DFT results

With r2SCAN+rVV10, we obtain for an O atom (bonded to C and Si of the surface) of reacted atomic O (turned into CH3O (with CH3 from the slab, on Si)) on a-SiO2 capped with 2.1 trimethylsiloxy and 2.1 OH groups per nm² (coverage 0.69 per nm²) (remark: one small patch, and a learned potential made the glass; the surface is metastable, as it has a lower form; other products may be lower) a bond length O-C (to the surface) of 1.42 Å, a bond length O-Si (to the surface) of 1.64 Å and a height above the adsorbate-free surface's top heavy atom of -0.6 Å.